At the r2SCAN meta-GGA level, CuSe (Cmcm) (+0.75% uniaxial strain along [001]) shows a d_max from Cu to its first coordination shell of 2.481 Å and an average transverse strain of -0.073 %.

At the r2SCAN meta-GGA level, copper aluminum gallium oxide (Cu2AlGaO4) (#44) ((001) biaxial strain, ε = +1%) shows a d_max from Cu to its first coordination shell of 1.883 Å and a perpendicular strain ε⊥ along the (001) normal of -0.636 %.